DFT results

With r2SCAN+rVV10, we obtain for the band of the rock of CH2 bonded to two C (mixed with the C-C stretch of CH2 bonded to two C; the 3rd highest in wavenumber of 5 such; one mode per cell) at the reacting site after the step O-H* + Ir(EtCp)(cod) → O-Ir(cod)* + EtCpH (cod = 1,5-cyclooctadiene) on α-cristobalite SiO2(101) with 4.9 single silanols per nm² (1.6 nm² cell) (remark: the product may have lower forms) a share of the named motion in the band of 30 %.